DFT results

We ran HSE06 on the (100) surface of BiTaO4 (Pnc2) (ending in half a plane of Bi over O, from the bulk band edges) and found that its electron affinity (EA) is 1.19 eV.
We ran r2SCAN on the (101) facet of PbFCl-type NdSF (top layer S, then F, from the bulk band edges) (remark: 4f levels left out) and found that its electron affinity (EA) is 4.62 eV.
We ran HSE06 on the (100) facet of barium iridium oxide (Ba2IrO5) (Pnma, orthorhombic) (top layer Ba (out of BaIr), then 2 O, O, Ir (out of BaIr) and BaO, from the bulk band edges) and found that its electron affinity (EA) is 3.60 eV.
When the (112) facet of barium cerium zinc sulfide (BaCe2ZnS5) (I4/mcm, tetragonal) (top layer a half layer of Zn2S2, then S, from the bulk band edges) is calculated with r2SCAN, the electron affinity (EA) is 3.97 eV.
When the (10-14) surface of CaCN2 (R-3m) (ending in N over CaC, from the bulk band edges) is calculated with r2SCAN, the electron affinity (EA) is 1.73 eV.
When the (100) facet of arsenic(III) selenide (As2Se3) (Pnma, orthorhombic) (top layer Se, then AsSe, from the bulk band edges) is calculated with HSE06, the electron affinity (EA) is 4.21 eV.
When the (011) surface of Ir3Si5 (P21/c) (ending in Si over half a plane of Si, half a plane of Ir4Si2, Ir, half a plane of Si, Si, Si and IrSi, from the bulk band edges) is calculated with HSE06, the electron affinity (EA) is 3.73 eV.
We ran HSE06 on the (001) facet of ordered Cu2Cd0.5Zn0.5SnS4 (P-42m, tetragonal) (top layer a half layer of Cu, then 2 S and CdSn, from the bulk band edges) and found that its electron affinity (EA) is 4.39 eV.